Relaxed structures from a DFT study of one Kr atom in amorphous SnO2

They can include metastable forms, forms that only their symmetry keeps from distorting, and reference structures, such as a clean host or a free molecule. Many lattices were held, and may come from another functional. Learned potentials proposed many of the starting structures, and made any amorphous part.

A cell of the film with one added Kr (1 Kr, 70 O and 35 Sn atoms), relaxed in r2SCAN+rVV10:
106
Lattice="11.0548 -0.0293 0.2936 -0.033 10.9348 0.0089 0.2999 0.0115 10.9934" pbc="T T T"
O 2.573 1.446 0.226
O 4.865 3.103 0.326
Sn 10.98 5.66 0.354
O 1.927 9.13 0.427
O 10.244 10.62 0.353
Sn 2.785 3.53 0.572
O 7.844 2.928 0.949
O 0.756 3.977 0.871
Sn 2.817 7.264 0.907
O 5.925 6.203 0.994
Sn 10.97 8.893 0.997
Sn 3.454 10.597 0.981
Sn 6.187 1.725 1.276
O 3.527 5.273 1.418
O 9.239 5.752 1.435
O 0.58 7.078 1.438
Sn 9.446 1.676 1.454
Sn 7.666 7.067 1.575
O 4.21 8.776 1.627
O 9.051 8.588 1.812
O 7.869 0.524 1.97
O 0.134 1.349 2.016
O 4.862 0.579 2.315
Sn 5.35 4.869 2.405
O 2.561 2.992 2.53
O 0.313 9.235 2.745
O 5.635 2.968 2.837
O 6.643 8.361 2.831
O 2.475 0.251 2.888
O 9.626 3.231 2.917
Sn 0.592 3.275 2.872
O 7.28 5.476 3.016
O 2.564 7.369 2.95
Sn 8.088 9.79 3.099
O 0.1 5.322 3.227
Sn 9.148 5.124 3.547
Sn 0.598 7.331 3.537
Sn 4.485 8.028 3.498
Sn 0.588 0.103 3.604
Sn 3.848 1.688 3.605
O 4.901 6.078 3.928
O 9.591 10.647 4.331
O 9.189 7.114 4.364
O 0.643 2.02 4.535
O 4.029 9.699 4.462
O 7.085 10.437 4.655
O 3.834 3.296 4.753
Kr 1.857 5.046 5.198
O 4.853 1.05 5.318
O 8.132 2.04 5.296
O 3.474 7.43 5.388
O 0.773 8.041 5.384
O 1.284 10.705 5.543
O 9.407 4.636 5.579
O 6.106 8.019 5.711
Sn 5.513 10.123 5.824
Sn 2.452 9.068 5.904
Sn 8.516 0.223 6.017
O 6.883 5.498 5.964
Sn 4.944 6.286 6.094
Sn 8.075 7.222 6.105
Sn 7.808 3.649 6.3
Sn 4.402 2.633 6.506
Sn 0.811 1.506 6.559
O 8.409 9.126 6.759
O 3.975 4.64 7.011
O 6.743 0.296 7.12
O 2.758 1.717 7.148
O 3.964 9.9 7.066
O 9.954 0.796 7.343
O 0.652 3.315 7.268
O 6.141 3.277 7.301
O 9.813 6.688 7.417
Sn 10.518 4.789 7.607
O 1.159 5.933 7.891
O 4.157 6.993 7.889
O 1.955 8.709 7.918
O 8.894 3.646 7.979
O 7.222 7.045 8.145
Sn 0.252 7.737 8.123
O 1.007 0.66 8.543
Sn 2.98 5.387 8.632
O 4.762 1.76 8.675
O 10.088 9.222 8.736
Sn 3.957 8.81 8.769
Sn 8.049 8.765 8.816
O 5.991 9.315 8.829
Sn 6.314 0.367 9.119
Sn 2.785 1.345 9.191
Sn 10.192 0.219 9.409
Sn 5.742 3.452 9.37
O 2.759 3.477 9.519
O 8.191 10.646 9.535
O 7.242 2.138 9.597
O 4.769 5.151 9.573
O 10.296 4.805 9.802
O 3.612 10.492 9.756
O 7.232 4.791 9.858
Sn 6.187 6.568 9.937
Sn 8.751 3.514 10.025
O 4.455 7.648 10.348
O 10.057 2.011 10.428
O 2.198 6.084 10.403
O 10.964 7.52 10.425
O 7.728 7.761 10.609
O 5.784 0.292 11.031

A cell of the film with one added Kr (1 Kr, 70 O and 35 Sn atoms), relaxed in r2SCAN+rVV10:
106
Lattice="11.0548 -0.0293 0.2936 -0.033 10.9348 0.0089 0.2999 0.0115 10.9934" pbc="T T T"
Sn 0.02 5.705 0.072
O 5.615 0.356 0.203
O 2.602 1.462 0.242
O 1.958 9.11 0.407
O 10.391 10.647 0.37
O 4.97 3.142 0.461
Sn 2.907 3.571 0.528
O 0.886 4.034 0.841
Sn 2.902 7.278 0.822
O 7.986 2.713 0.87
O 5.95 6.298 0.935
Sn 3.531 10.671 0.982
Sn 11.048 8.849 1.089
Sn 9.535 1.443 1.348
O 3.589 5.315 1.385
O 4.376 8.897 1.427
O 9.367 5.948 1.45
O 0.761 6.98 1.533
Sn 7.703 7.189 1.466
Sn 6.321 1.696 1.576
O 9.088 8.687 1.713
O 8.012 0.434 2.197
O 0.058 1.403 2.25
O 4.765 0.777 2.444
O 2.613 3.03 2.446
Sn 5.446 4.919 2.362
O 9.766 3.554 2.696
O 6.7 8.525 2.689
O 2.445 0.099 2.783
Sn 0.681 3.364 2.783
O 2.818 7.581 2.824
O 0.284 9.152 2.826
O 6.101 3.17 2.919
O 7.346 5.719 2.95
Sn 4.765 8.209 3.278
Sn 8.347 9.575 3.385
Sn 9.228 5.363 3.458
Sn 0.649 0.001 3.682
Sn 3.501 1.665 3.715
O 0.254 5.37 3.663
Sn 1.059 7.266 3.662
O 4.875 6.238 3.775
O 8.83 7.635 4.271
O 1.453 1.935 4.488
O 3.954 9.54 4.505
O 9.664 10.741 4.546
O 3.992 3.43 4.575
O 7.095 10.451 4.693
Kr 10.071 2.768 5.244
O 4.64 1.044 5.333
O 2.867 7.103 5.366
O 0.609 8.189 5.357
O 8.885 5.248 5.507
O 7.582 2.093 5.576
O 5.864 8.06 5.567
O 1.327 10.666 5.631
Sn 5.446 10.183 5.796
O 6.46 5.53 5.898
Sn 4.583 6.266 5.87
Sn 7.787 7.198 5.973
Sn 2.414 8.966 5.973
Sn 8.4 0.287 6.147
Sn 7.569 3.881 6.349
Sn 4.378 2.783 6.383
Sn 0.981 1.483 6.621
O 8.304 9.087 6.733
O 3.644 4.66 6.816
O 0.745 3.373 7.149
O 3.945 9.844 7.064
O 6.639 0.209 7.21
O 2.885 1.778 7.224
O 9.992 0.814 7.369
O 5.952 3.427 7.419
O 9.873 6.685 7.59
Sn 10.616 4.834 7.788
O 4.144 6.999 7.771
O 8.899 3.783 7.883
O 1.246 5.948 7.875
O 7.219 6.984 8.039
O 1.983 8.715 8
Sn 0.303 7.726 8.193
O 1.109 0.631 8.542
Sn 3.045 5.378 8.591
Sn 8.109 8.708 8.726
O 10.142 9.22 8.687
Sn 4.023 8.779 8.765
O 4.855 1.675 8.876
O 6.051 9.244 8.932
Sn 2.888 1.318 9.224
Sn 6.365 0.298 9.257
Sn 10.262 0.174 9.375
O 7.366 2.105 9.395
Sn 5.795 3.361 9.485
O 2.843 3.468 9.509
O 4.853 5.102 9.466
O 8.258 10.574 9.551
O 3.727 10.459 9.8
O 10.362 4.735 9.872
Sn 6.263 6.502 9.856
Sn 8.81 3.411 9.975
O 7.3 4.715 9.953
O 10.2 1.977 10.337
O 2.252 6.092 10.346
O 4.5 7.543 10.262
O 11.023 7.533 10.494
O 7.859 7.657 10.469

A cell of the film with one added Kr (1 Kr, 70 O and 35 Sn atoms), relaxed in r2SCAN+rVV10:
106
Lattice="11.4006 0.1175 -0.2385 0.1139 10.7982 -0.2036 -0.2348 -0.2068 10.6589" pbc="T T T"
Sn 8.217 1.889 -0.168
O 2.778 10.525 -0.191
O 0.222 4.128 0.178
O 4.059 4.624 0.242
Sn 10.043 9.975 0.17
Kr 5.616 9.841 0.279
Sn 2.122 4.85 0.501
Sn 8.25 7.309 0.79
O 9.937 6.198 0.907
O 8.209 0.161 0.972
Sn 0.14 2.31 1.109
O 9.622 2.429 1.247
Sn 5.803 4.167 1.173
O 6.752 5.99 1.151
Sn 3.487 1.234 1.312
O 2.099 2.657 1.337
O 7.27 2.858 1.407
O 1.344 8.722 1.646
O 0.019 0.335 1.685
O 9.482 8.877 1.758
O 7.026 8.293 2.05
O 3.809 7.42 2.082
O 4.72 2.563 2.177
O 1.445 5.579 2.284
Sn 7.915 10.089 2.589
Sn 5.598 6.975 2.748
O 3.144 -0.007 2.837
O 0.09 3.493 2.819
O 5.054 5.008 2.834
Sn 10.794 5.553 2.752
O 5.996 0.073 3.01
Sn 8.644 2.887 3.023
Sn 2.067 7.326 3.013
Sn 1.214 10.405 3.008
O 8.977 4.85 3.148
O 11.247 7.414 3.344
O 8.471 0.961 3.691
O 10.912 10.316 3.921
Sn 4.805 3.354 4.044
Sn 4.788 10.424 4.145
O 6.942 3.343 4.17
O 7.056 6.605 4.208
O 5.215 8.402 4.246
O 1.965 8.992 4.17
O 8.478 9.163 4.412
O 1.426 1.263 4.484
O 10.22 2.512 4.547
Sn 0.742 3.191 4.672
O 2.861 3.799 4.736
O 2.737 6.708 4.818
Sn 10.455 8.565 4.828
O 4.404 1.59 4.946
O 0.114 5.056 4.993
Sn 9.632 0.786 5.35
O 5.181 4.799 5.426
Sn 7.287 4.957 5.377
Sn 6.91 8.263 5.428
O 6.219 10.24 5.628
O 3.439 10.247 5.765
O 9.55 7.143 5.966
Sn 2.72 1.394 6.074
O 9.092 4.469 6.072
Sn 2.538 8.387 6.065
Sn 3.393 5.339 6.164
O 0.602 7.922 6.295
O 10.288 10.081 6.431
O 8.054 1.292 6.621
O 1.47 2.921 6.577
O 4.205 7.325 6.723
Sn -0.086 5.98 6.804
O 7.064 6.563 6.809
O 10.482 1.847 7.211
O 6.872 3.825 7.219
O 7.709 9.041 7.236
O 1.821 5.696 7.302
Sn 8.753 3.07 7.439
Sn 6.687 0.052 7.614
O 3.904 1.724 7.696
O 1.491 0.6 7.824
O 10.853 4.501 7.952
O 4.397 4.879 7.988
Sn 8.623 7.444 7.972
O 2.553 8.932 8.135
O 5.034 9.85 8.152
Sn 10.956 0.068 8.327
O 10.56 7.028 8.309
Sn 0.618 2.765 8.38
Sn 6.404 5.242 8.528
Sn 4.447 7.908 8.6
Sn 3.21 0.058 8.859
Sn 4.09 3.237 9.114
O 8.38 5.731 9.126
O 6.585 1.182 9.161
O 6.121 7.074 9.249
O 2.127 3.591 9.308
O 9.262 0.188 9.444
O 8.9 3.077 9.386
Sn 10.439 5.554 9.711
O -0.003 9.236 9.738
O 5.977 3.72 9.821
O 0.209 1.444 9.856
O 8.646 8.255 9.902
O 3.395 7.358 10.133
O 4 1.493 10.181
O 0.939 6.309 10.374
Sn 1.701 8.31 10.371

A cell of the film with one added Kr (1 Kr, 70 O and 35 Sn atoms), relaxed in r2SCAN+rVV10:
106
Lattice="11.4006 0.1175 -0.2385 0.1139 10.7982 -0.2036 -0.2348 -0.2068 10.6589" pbc="T T T"
Sn 11.259 7.876 -0.095
O 1.643 6.672 -0.039
Sn 7.547 7.545 0.008
O 3.208 10.471 0.06
O 4.016 4.766 0.232
Sn 2.74 8.496 0.348
O 6.677 1.158 0.41
O 0.122 4.114 0.484
Sn 2.074 4.762 0.659
O 10.242 6.381 0.905
Sn 5.789 4.316 1.101
O 6.575 6.197 1.08
O 9.544 1.989 1.203
O 7.649 3.582 1.177
Sn 6.849 10.368 1.289
Sn 0.158 2.236 1.382
Sn 3.606 1.281 1.528
O 2.148 2.776 1.491
Kr 9.789 9.756 1.584
O 1.18 8.529 1.707
O 7.156 8.473 1.935
O 0.547 0.421 1.968
O 3.664 7.643 2.076
O 5.127 10.67 2.145
O 4.933 2.716 2.198
O 1.49 5.517 2.506
Sn 5.637 7.165 2.671
Sn 8.57 2.857 2.805
O 11.127 3.509 2.833
O 5.008 5.206 2.788
Sn 10.874 5.552 2.89
O 7.633 0.652 3.064
Sn 1.989 7.329 3.221
O 2.953 0.509 3.32
O 9.016 4.914 3.404
O 11.258 7.428 3.541
Sn 1.168 10.662 3.518
O 9.731 1.825 4.118
O 7.084 3.389 4.096
Sn 5.04 3.551 4.066
O 7.06 6.766 4.148
O 5.175 8.569 4.084
Sn 4.782 10.585 4.184
O 1.973 9.039 4.284
O 10.864 10.229 4.372
Sn 8.766 0.096 4.607
O 1.132 1.502 4.832
O 8.613 8.934 4.849
Sn 11.193 3.115 4.935
O 3.005 6.867 4.923
O 4.737 1.738 4.981
O 3.196 3.783 5.011
O 0.283 4.976 5.12
Sn 7.769 5.061 5.143
Sn 10.615 8.436 5.259
O 5.492 5.05 5.37
Sn 6.624 8.165 5.58
O 6.27 10.213 5.602
O 9.477 3.792 5.832
O 3.384 10.564 5.754
Sn 2.847 1.915 5.879
Sn 3.686 5.429 6.151
O 9.948 6.737 6.205
Sn 2.797 8.585 6.177
O 8.159 0.89 6.299
O 0.914 7.849 6.485
O 1.275 3.024 6.696
O 7.483 6.473 6.701
O 4.762 7.729 6.688
O 7.26 3.91 6.859
Sn 0.354 5.795 7.057
O 10.1 9.248 7.207
O 10.463 1.561 7.347
Sn 8.707 2.582 7.276
O 2.257 5.76 7.468
O 7.331 8.804 7.511
Sn 6.956 -0.005 7.72
O 3.624 1.925 7.74
O 4.586 4.715 7.815
Sn 8.985 7.597 7.879
O 10.98 4.347 7.995
O 2.995 9.055 8.144
O 1.324 0.494 8.244
Sn 6.537 5.072 8.256
O 5.212 10.382 8.267
O 7.012 1.847 8.394
Sn 0.609 2.455 8.501
Sn 10.845 10.66 8.513
O 10.724 6.688 8.717
Sn 4.992 8.4 8.672
Sn 3.196 0.214 8.937
O 6.158 6.832 9.031
O 8.76 0.188 9.237
Sn 3.953 3.376 9.165
O 8.255 5.771 9.249
O 8.998 3.221 9.252
O 1.963 3.59 9.442
O 5.928 3.761 9.748
Sn 10 4.921 9.697
O 9.007 8.162 9.898
O 0.389 9.134 9.891
O -0.133 1.409 10.116
O 4.02 7.536 10.126
O 6.378 9.07 10.219
O 3.854 1.65 10.264
Sn 7.963 1.845 10.285

A cell of the film with one added Kr (1 Kr, 70 O and 35 Sn atoms), relaxed in r2SCAN+rVV10:
106
Lattice="11.4006 0.1175 -0.2385 0.1139 10.7982 -0.2036 -0.2348 -0.2068 10.6589" pbc="T T T"
O 4.603 8.52 -0.15
O 6.98 0.432 0.043
O 2.834 10.626 0.026
O 4.08 4.719 0.146
O 0.28 4.205 0.394
Sn 8.149 7.038 0.402
Sn 2.153 4.868 0.518
Sn 2.792 8.647 0.576
Sn 10.414 9.529 0.609
O 9.396 5.332 0.797
O 9.683 2.4 1.15
Sn 5.762 4.134 1.091
O 6.741 5.872 1.243
O 7.361 2.954 1.278
Sn 0.256 2.295 1.377
O 9.969 7.671 1.419
Sn 3.601 1.221 1.481
O 2.203 2.779 1.511
O 6.934 8.286 1.542
Sn 7.028 10.271 1.499
O 5.068 10.535 1.82
O 0.111 0.298 1.916
O 1.207 8.744 1.907
O 9.034 10.25 1.966
O 3.572 7.487 2.099
O 4.861 2.626 2.229
O 1.287 5.702 2.23
Sn 10.603 5.917 2.379
Sn 5.59 7.039 2.58
Sn 8.722 3.256 2.725
O 4.851 5.116 2.723
O 11.128 3.699 2.898
O 2.92 0.213 3.14
Sn 1.914 7.279 3.296
Sn 1.117 10.43 3.353
O 9.061 5.128 3.485
O 6.862 0.273 3.561
O 9.583 1.739 3.799
O 11.313 7.267 3.75
O 5.218 8.522 3.937
Sn 4.937 10.55 3.95
O 7.097 3.505 3.989
Sn 4.998 3.528 4.064
O 7.011 6.705 4.075
Sn 8.825 10.783 4.106
O 10.828 10.134 4.325
O 1.176 1.433 4.444
O 1.929 8.955 4.391
O 4.649 1.664 4.838
Sn 11.105 2.79 4.767
O 8.522 8.918 4.838
O 2.981 6.794 4.936
O 3.186 3.734 5.165
Sn 7.713 5.065 5.196
O 5.462 4.995 5.341
Sn 10.505 8.402 5.376
Sn 6.643 8.08 5.522
O 6.026 10.044 5.647
O 9.493 3.57 5.658
O 3.419 10.507 5.707
Sn 2.829 1.735 5.814
Kr 0.551 5.238 5.883
O 8.143 0.819 6.128
Sn 3.713 5.451 6.22
Sn 2.846 8.57 6.162
O 9.604 6.862 6.255
O 1.155 2.639 6.536
O 4.755 7.684 6.632
O 7.177 6.375 6.699
O 0.884 8.198 6.735
O 7.337 3.827 6.922
Sn 8.784 2.477 7.26
O 10.054 9.303 7.349
Sn 6.918 10.687 7.259
O 10.457 1.377 7.454
O 7.301 8.732 7.51
O 3.684 1.806 7.694
O 2.622 6.367 7.652
O 4.628 4.643 7.797
O 10.776 4.057 7.932
Sn 9.003 7.629 8.032
O 1.424 0.419 8.167
O 2.93 8.892 8.247
Sn 6.566 5.085 8.281
O 5.213 10.164 8.366
O 7.358 1.434 8.467
Sn 0.644 2.459 8.456
Sn 11.1 10.64 8.503
Sn 1.11 7.293 8.595
Sn 4.935 8.152 8.648
O 10.73 6.644 8.855
Sn 3.247 0.119 8.974
Sn 4.028 3.265 9.097
O 8.34 5.833 9.07
O 2.052 3.687 9.242
O 8.862 3.105 9.295
O 6.087 6.723 9.334
Sn 10.003 4.777 9.577
O 5.987 3.643 9.707
O 8.658 8.343 9.949
O 0.404 8.932 9.869
O 9.497 -0.025 10.087
O 0.207 1.437 10.134
O 3.972 1.585 10.249
Sn 8.107 1.599 10.397
O 1.852 6.647 10.396

A cell of the film with one added Kr (1 Kr, 70 O and 35 Sn atoms), relaxed in r2SCAN+rVV10:
106
Lattice="11.4006 0.1175 -0.2385 0.1139 10.7982 -0.2036 -0.2348 -0.2068 10.6589" pbc="T T T"
O 4.314 8.275 -0.205
O 2.938 10.576 -0.046
O 7.052 0.444 0.106
Sn 2.369 8.547 0.13
O 4.044 4.663 0.194
Sn 7.921 7.127 0.24
O 0.246 4.159 0.29
Sn 2.103 4.989 0.364
Sn 10.539 9.777 0.454
O 9.654 6.05 0.858
Sn 5.722 4.112 1.112
O 6.621 5.921 1.103
O 9.623 2.239 1.206
O 7.397 3.087 1.202
Sn 0.223 2.307 1.278
O 2.188 2.553 1.277
Sn 3.692 1.162 1.442
O 6.879 8.331 1.533
Sn 7.239 10.301 1.571
O 1.073 8.761 1.763
O 0.103 0.38 1.926
O 9.222 9.807 1.924
O 1.077 5.848 2.043
O 3.515 7.343 2.019
O 5.317 10.602 2.085
O 4.887 2.593 2.272
Sn 5.512 7.005 2.547
Sn 10.64 5.593 2.682
Sn 8.511 2.827 2.845
O 11.201 3.608 2.751
O 5.096 5.027 2.818
O 2.887 0.099 3.007
Sn 1.848 7.335 3.14
O 7.56 0.878 3.207
O 8.918 4.807 3.377
O 11.062 7.413 3.45
Sn 1.096 10.552 3.366
Kr 2.482 4.1 3.465
O 7.126 6.732 4.031
O 5.142 8.396 3.993
Sn 4.634 10.372 4.01
O 9.816 1.858 4.072
O 7.073 3.309 4.226
Sn 5.071 3.414 4.208
O 1.862 8.973 4.286
O 10.876 10.214 4.366
Sn 8.858 0.125 4.514
O 1.219 1.481 4.594
O 4.533 1.51 4.771
Sn 11.197 3.166 4.84
O 8.513 8.999 4.756
O 2.864 6.782 4.881
O 0.167 5.038 5.134
Sn 10.456 8.395 5.142
Sn 7.701 5.033 5.181
O 5.485 5.12 5.309
Sn 6.64 8.056 5.495
O 6.09 10.066 5.511
O 3.346 10.388 5.713
O 3.644 3.534 5.771
O 9.407 3.778 5.824
Sn 2.798 1.683 5.952
O 8.06 0.893 6.186
Sn 3.738 5.494 6.233
O 9.744 6.822 6.197
Sn 2.633 8.459 6.153
O 0.722 7.88 6.441
O 1.229 2.908 6.573
O 7.285 6.426 6.686
O 4.644 7.584 6.671
O 7.141 3.839 6.963
Sn 0.248 5.89 7.054
O 10.082 9.398 7.173
Sn 8.665 2.567 7.273
O 10.433 1.561 7.358
O 2.193 5.925 7.383
O 7.41 8.812 7.411
Sn 6.711 -0.076 7.457
O 3.822 1.726 7.728
O 10.989 4.363 7.932
O 1.444 0.531 8.038
O 4.562 5.002 8.025
Sn 9.09 7.781 8.007
O 2.851 8.948 8.144
Sn 6.547 5.198 8.29
Sn 11.083 10.716 8.337
Sn 0.627 2.541 8.437
O 5.221 10.1 8.373
O 7.276 1.501 8.472
O 10.716 6.734 8.62
Sn 4.747 8.123 8.65
Sn 3.247 0.135 8.958
Sn 4.081 3.294 9.076
O 8.306 5.855 9.108
O 2.107 3.61 9.239
O 8.997 3.219 9.272
O 6.247 6.991 9.275
Sn 10.052 5.033 9.636
O 6.006 3.702 9.688
O 9.41 0.069 9.885
O 0.319 9.172 9.914
O 0.13 1.437 10.025
O 8.887 8.301 10.053
O 4.102 1.57 10.238
O 1.623 6.522 10.194
Sn 8.089 1.693 10.342

A cell of the film with one added Kr (1 Kr, 70 O and 35 Sn atoms), relaxed in r2SCAN+rVV10:
106
Lattice="11.4006 0.1175 -0.2385 0.1139 10.7982 -0.2036 -0.2348 -0.2068 10.6589" pbc="T T T"
O 5.484 9.412 -0.209
O 3.078 10.544 -0.159
Sn 8.427 1.966 -0.146
O 4.112 4.777 0.025
Sn 7.821 7.145 0.208
Sn 2.159 5.126 0.471
O 7.054 0.582 0.583
O 0.059 4.51 0.556
Sn 10.678 9.785 0.564
Sn 4.948 0.459 0.765
O 9.473 6.083 0.763
Sn 5.742 4.081 0.963
O 2.175 3.291 1.175
O 7.58 3.267 1.172
O 6.679 5.835 1.167
O 9.793 2.342 1.352
Sn 0.38 2.47 1.392
O 1.062 8.636 1.45
O 3.88 7.311 1.722
O 7.088 8.189 1.76
Sn 7.5 10.103 1.899
O 5.219 2.376 1.956
O 0.242 0.376 2.052
O 9.459 9.812 2.088
O 1.364 5.974 2.229
Sn 10.739 5.595 2.334
Kr 2.863 1.285 2.436
O 5.514 10.442 2.393
Sn 5.647 6.841 2.617
O 4.88 4.884 2.668
Sn 8.539 2.758 2.899
Sn 2.334 7.565 2.944
O 10.099 7.251 3.135
O 0.203 3.648 3.154
O 2.921 9.57 3.212
O 7.753 0.826 3.359
O 9.247 4.58 3.492
Sn 0.99 10.293 3.572
Sn 4.969 3.243 3.883
O 7.169 6.539 4.046
O 7 3.269 4.1
O 5.279 8.239 4.053
O 0.95 8.359 4.164
O 9.86 1.996 4.297
Sn 4.575 10.159 4.254
O 1.212 1.191 4.657
O 10.827 10.175 4.691
Sn 8.958 0.213 4.829
O 4.43 1.413 4.827
Sn 10.912 3.682 4.846
O 3.046 6.912 4.774
Sn 10.477 8.119 4.846
O 8.479 9.018 4.848
O 3.129 3.677 4.875
O 5.38 4.834 5.179
Sn 7.523 4.9 5.207
O 0.114 5.468 5.374
Sn 6.705 8 5.494
O 6.175 10.023 5.538
Sn 2.623 1.901 5.753
Sn 3.633 5.36 5.945
O 3.177 10.074 5.864
O 9.236 4.018 6.03
O 7.899 1.128 6.227
O 1.023 3.042 6.428
O 9.669 7.072 6.42
Sn 2.6 8.188 6.412
O 7.097 6.353 6.627
O 0.577 8.113 6.706
O 4.694 7.65 6.782
O 6.94 3.769 7.01
O 2.26 6.194 7.175
Sn 0.214 6.128 7.288
O 10.321 1.747 7.437
Sn 8.546 2.695 7.428
O 9.569 9.833 7.433
Sn 6.846 -0.071 7.467
O 3.48 1.939 7.554
O 4.453 4.806 7.721
O 7.166 8.742 7.7
O 1.254 0.58 8.045
O 10.96 4.517 7.999
O 5.122 10.419 8.031
Sn 6.382 5.246 8.244
Sn 9.12 8.007 8.159
Sn 0.605 2.667 8.371
O 2.953 8.83 8.438
Sn 10.786 0.149 8.627
Sn 5.127 8.436 8.626
Sn 3.111 0.183 8.693
O 7.412 1.387 8.677
O 10.723 6.891 8.837
Sn 3.958 3.365 9.028
O 8.206 6.024 8.988
O 2.013 3.812 9.136
O 8.925 3.334 9.359
O 5.899 6.802 9.472
O 5.963 3.678 9.576
Sn 9.925 5.12 9.646
O 0.219 9.304 9.759
O 4.083 1.537 9.98
O 1.931 6.587 10.038
O 0.111 1.671 10.081
O 9.441 0.18 10.186
O 8.804 8.423 10.173
Sn 1.994 8.497 10.406

A cell of the film (70 O and 35 Sn atoms), relaxed in r2SCAN+rVV10:
105
Lattice="11.4006 0.1175 -0.2385 0.1139 10.7982 -0.2036 -0.2348 -0.2068 10.6589" pbc="T T T"
Sn 8.222 1.918 -0.203
O 2.962 10.459 -0.092
Sn 10.027 9.979 0.139
O 0.236 4.123 0.207
O 4.074 4.628 0.261
Sn 2.139 4.823 0.542
Sn 8.152 7.32 0.606
O 8.124 0.153 0.847
O 9.896 6.223 0.882
Sn 0.165 2.287 1.126
O 9.629 2.41 1.231
Sn 5.809 4.17 1.206
O 6.795 5.955 1.207
Sn 3.59 1.197 1.384
O 2.135 2.599 1.353
O 7.266 2.845 1.392
O -0.004 0.314 1.69
O 6.803 8.393 1.714
O 1.32 8.715 1.681
O 9.355 8.867 1.688
O 3.744 7.396 2.106
O 4.729 2.605 2.228
O 1.421 5.573 2.308
Sn 7.758 10.082 2.43
Sn 10.768 5.538 2.72
Sn 5.581 7.016 2.678
O 5.791 0.036 2.789
O 0.09 3.466 2.843
O 5.046 5.043 2.847
O 3.085 0.014 2.908
Sn 8.621 2.861 2.998
Sn 1.183 10.4 3.028
Sn 2.03 7.32 3.068
O 8.974 4.821 3.173
O 11.217 7.394 3.341
O 8.344 0.922 3.611
O 10.841 10.29 3.858
Sn 4.79 3.398 4.085
Sn 4.759 10.446 4.132
O 6.936 3.352 4.166
O 7.062 6.648 4.159
O 5.234 8.44 4.183
O 1.914 8.995 4.22
O 8.416 9.183 4.339
O 10.151 2.453 4.524
O 1.377 1.24 4.558
Sn 0.695 3.165 4.716
O 2.865 3.829 4.781
Sn 10.43 8.557 4.807
O 2.77 6.739 4.863
O 4.381 1.602 4.96
O 0.113 5.047 5.003
Sn 9.525 0.711 5.264
Sn 7.335 4.983 5.33
O 5.216 4.845 5.441
Sn 6.886 8.276 5.403
O 6.165 10.25 5.649
O 3.456 10.231 5.8
O 9.547 7.137 5.949
Sn 2.711 1.372 6.125
O 9.119 4.475 6.084
Sn 2.542 8.389 6.122
Sn 3.429 5.358 6.196
O 0.589 7.929 6.296
O 10.275 10.076 6.393
O 8.044 1.265 6.579
O 1.476 2.924 6.611
Sn -0.047 5.982 6.811
O 7.075 6.556 6.798
O 4.269 7.371 6.775
O 10.501 1.846 7.215
O 6.894 3.815 7.188
O 7.703 9.032 7.196
O 1.865 5.759 7.326
Sn 8.758 3.032 7.408
Sn 6.696 0.036 7.632
O 3.925 1.691 7.74
O 1.528 0.578 7.865
Sn 8.664 7.439 7.911
O 10.902 4.523 7.97
O 4.422 4.865 8.007
O 2.615 8.94 8.184
Sn 10.971 0.061 8.299
O 10.595 7.033 8.297
Sn 0.617 2.761 8.417
O 5.154 9.854 8.444
Sn 6.438 5.223 8.503
Sn 4.516 7.918 8.676
Sn 3.267 0.052 8.937
O 6.631 1.321 9.048
Sn 4.122 3.223 9.148
O 8.4 5.758 9.131
O 2.153 3.561 9.337
O 6.18 7.037 9.322
O 9.274 0.187 9.402
O 8.93 3.095 9.359
Sn 10.472 5.571 9.723
O 6 3.748 9.844
O 8.682 8.288 9.803
O 0.056 9.261 9.758
O 0.226 1.421 9.874
O 4.09 1.482 10.246
O 3.479 7.402 10.218
O 0.987 6.303 10.393
Sn 1.749 8.305 10.433
